Sc5TeSe5 in C2/m
functional: r2SCAN meta-GGA
electronic DOS at the Fermi energy: 0.46 per eV per atom

Y2CaF8 in C2/m
functional: r2SCAN meta-GGA
average Bader volume per Ca atom: 12.4 Å3
average Bader volume per Y atom: 11.5 Å3
average Bader volume per F atom: 12.9 Å3

Y4Cu6MnS10 in P-1
functional: r2SCAN meta-GGA
effective electron mass at 16° to the [10−1] direction: 0.83 m_e
electron effective mass at 16° from the normal to the ac plane: 1.1 m_e
effective electron mass at 14° to the [101] direction: 2.1 m_e

RhNiY2 in P4/mmm
functional: r2SCAN meta-GGA
reflectivity at 450 nm: 40 %
reflectivity at 550 nm: 40 %
reflectivity at 633 nm: 53 %
reflectivity at 650 nm: 55 %

PuBi2PmO8 in C2/m
functional: r2SCAN shifted to the HSE06 gap
refractive index at 589 nm in a direction 38° from the a axis: 2.33
n(589 nm) at 35° from c: 2.52
n (E ∥ b, λ = 589 nm): 2.64

In4Sr4Ba3 in Immm
functional: r2SCAN meta-GGA
EFG V_zz (Sr): 1.81 ×10²¹ V/m²
asymmetry parameter η of the Sr EFG tensor: 0.09
modulus of the strontium nuclear quadrupole coupling e²Qq/h: 13.3 MHz
highest pure quadrupole resonance frequency of strontium: 2.22 MHz

PaTlKBr6 in P-31c
functional: HSE06 hybrid DFT
calculated E_g^dir: 3.32 eV

In7Cu5Ca in Imm2
functional: r2SCAN meta-GGA
calculated energy band gap: 0.00 eV

Ce6O5N in C2/m
functional: r2SCAN meta-GGA
distance between the nearest cerium and nitrogen atoms: 2.49 Å
distance between the nearest cerium and oxygen atoms: 2.50 Å

CrSbSe4 in C2/m
functional: r2SCAN+rVV10
EFG V_zz (Cr): 0.85 ×10²¹ V/m²
asymmetry parameter η of the Cr EFG tensor: 0.73
modulus of the chromium nuclear quadrupole coupling e²Qq/h: 3.08 MHz
highest pure quadrupole resonance frequency of chromium: 1.67 MHz
EFG V_zz (Sb): -4.51 ×10²¹ V/m²
asymmetry parameter η of the Sb EFG tensor: 0.36

GaPb2CsF8 in P-1
functional: r2SCAN meta-GGA
m_h* at 9° from [01−1]: 2.9 m_e
m_h* at 22° from [011]: 3.5 m_e
m* of holes at 11° from the normal to (100): 16 m_e

TiMnFeSn in F-43m, 119Sn Mössbauer spectrum
functional: r2SCAN meta-GGA
isomeric shift of Sn referred to CaSnO3 or SnO2: 1.29 mm/s
tin quadrupole splitting Δ: 0.00 mm/s

HfMgSc2 in R-3m
functional: r2SCAN meta-GGA
Im ε_inter at ħω = 3 eV: 10
Im ε_inter at ħω = 5 eV: 5.4

ZrMo3B2C2 in Amm2
functional: r2SCAN meta-GGA
electronic DOS at the Fermi energy: 0.32 per eV per atom

AuCrSnS3 in Cmcm
functional: r2SCAN meta-GGA
magnetic moment per atom: 0.00 μB per atom

RuTl3K3O8 in C2/m
functional: r2SCAN meta-GGA
average volume per atom: 16.3 A^3/atom

Sc4RuZnGa2 in R-3m
functional: r2SCAN meta-GGA
average Bader volume per Sc atom: 11.4 Å3
average Bader volume per Ru atom: 27.0 Å3
average Bader volume per Zn atom: 22.4 Å3
average Bader volume per Ga atom: 23.9 Å3

Li4ZnN6H12 in C2221
functional: r2SCAN meta-GGA
average Bader volume per Li atom: 3.2 Å3
average Bader volume per Zn atom: 12.5 Å3
average Bader volume per N atom: 18.3 Å3
average Bader volume per H atom: 4.4 Å3

Ag2Mg2Ca in I4/mmm
functional: r2SCAN meta-GGA
G: 11.2 GPa
Young's modulus: 31.2 GPa
Poisson's ratio σ: 0.39
ρ_calc: 4.35 g/cm³
bulk modulus −V(∂P/∂V): 46.9 GPa
universal anisotropy index A^U: 9.4

In4CoMg in Pmma
functional: r2SCAN meta-GGA
number of electrons in occupied 3d states per Co atom: 8.1
centre of gravity of the occupied Co 3d states with respect to the Fermi energy: -1.38 eV
number of electrons in occupied 5s states per In atom: 1.2
centre of gravity of the occupied In 5s states with respect to the Fermi energy: -5.59 eV
number of electrons in occupied 5p states per In atom: 2.2
centre of gravity of the occupied In 5p states with respect to the Fermi energy: -3.44 eV

ZrCrNa2Se4 in P2/m
functional: r2SCAN meta-GGA
magnetic moment per atom: 0.50 μB per atom

Pt2O3 in Cmmm
functional: r2SCAN meta-GGA
average Bader volume per Pt atom: 14.9 Å3
average Bader volume per O atom: 9.7 Å3

SrCaNi4 in F-43m
functional: r2SCAN meta-GGA
average volume per atom: 15.8 A^3/atom

Cr5Sr5O14 in R-3m
functional: r2SCAN+U
average partial charge on strontium by Bader partitioning: 1.62 e
average partial charge on chromium by Bader partitioning: 1.92 e
average partial charge on oxygen by Bader partitioning: -1.27 e